Simulation summary

WC run on TiCu3 (space group Pm-3m, cubic) finished: near-Fermi-level density of states (DOS, window half-width ≈ 0.4 eV) = 1.338 states/eV per atom, spin polarization near the Fermi level = 15.64 %, maximum local spin moment = 0.568 Bohr magnetons
DFT (PBEsol) run on Ti5NbC3N3 (space group P3m1, trigonal) finished: near-Fermi-level density of states (DOS, window half-width ≈ 0.4 eV) = 0.331 states/eV per atom, isotropic shear modulus μ (Hill approximation) = 203.5 GPa, VRH Young's modulus = 494.6 GPa, single-crystal elastic constant C11 = 556.6 GPa, single-crystal elastic constant C12 = 144.5 GPa, single-crystal elastic constant C13 = 168.5 GPa
EV93 run on AlB2-type MnB2 (space group P6/mmm, hexagonal), +1.5% [1-100] uniaxial strain, lateral dimensions fixed finished: near-Fermi-level density of states (DOS, window half-width ≈ 0.4 eV) = 0.211 states/eV per atom, maximum local spin moment = 2.689 Bohr magnetons [observed: unstrained MnB2 (P6/mmm): ordered moment = 2.6 μB (for Mn, 77 K)]
SCAN run on Cd6S3Se2Te (space group C2/m, monoclinic) finished: near-Fermi-level density of states (DOS, window half-width ≈ 0.4 eV) = 0.130 states/eV per atom
DFT-LDA run on SnGe5P6 (space group Cm, monoclinic), under 1.5 GPa pressure finished: near-Fermi-level density of states (DOS, window half-width ≈ 0.4 eV) = 0.091 states/eV per atom
HISS run on ordered Pd2Si0.25Ge0.75 (space group I4mm, tetragonal) finished: near-Fermi-level density of states (DOS, window half-width ≈ 0.4 eV) = 0.136 states/eV per atom, enthalpy of mixing ΔH_mix from the P4/nmm end members Pd2Si and Pd2Ge = 2.661 meV per atom
r2SCAN+rVV10 run on Ti4Se5Te3 (space group P3m1), on the lattice of Mo4Se5Te3 finished: near-Fermi-level density of states (DOS, window half-width ≈ 0.4 eV) = 0.632 states/eV per atom
optB88-vdW run on TiMo3Se2Te6 (space group P3m1, trigonal), uniaxially strained by -1% along [1-100] finished: near-Fermi-level density of states (DOS, window half-width ≈ 0.4 eV) = 0.342 states/eV per atom
LAK run on Ti2PtRuSi2 (space group Pmn21) finished: near-Fermi-level density of states (DOS, window half-width ≈ 0.4 eV) = 0.609 states/eV per atom
HISS run on La2Al2S (space group C2/m) finished: near-Fermi-level density of states (DOS, window half-width ≈ 0.4 eV) = 0.288 states/eV per atom
HLE17 run on ZrIrSi (space group Pnma, orthorhombic) finished: near-Fermi-level density of states (DOS, window half-width ≈ 0.4 eV) = 0.616 states/eV per atom
TM run on TaWV2S8 (space group Pmm2), +0.8% biaxial strain in the (010) plane finished: near-Fermi-level density of states (DOS, window half-width ≈ 0.4 eV) = 0.420 states/eV per atom, spin polarization near the Fermi level = -12.83 %, maximum local spin moment = 1.109 Bohr magnetons